- Zr3NbAl2C2 (P3m1): LDA mean density of states in a window of roughly ±0.2 eV centred on E_F 0.385 states/eV per atom
- Si₅GeSn₄ (R3m), biaxial ε_∥ = -0.5%, (101̄0) plane: r²SCAN mean density of states in a window of roughly ±0.2 eV centred on E_F 0.020 states/eV per atom, strain energy 0.633 meV atom⁻¹, mean biaxial stress (tension positive) -0.727 GPa
- Sr₃Zn₂Sn₂ intermetallic (Immm): r²SCAN mean density of states in a window of roughly ±0.2 eV centred on E_F 0.396 states/eV per atom
- Zr3V2C3N2 (I4/mmm): LDA mean density of states in a window of roughly ±0.2 eV centred on E_F 0.520 states/eV per atom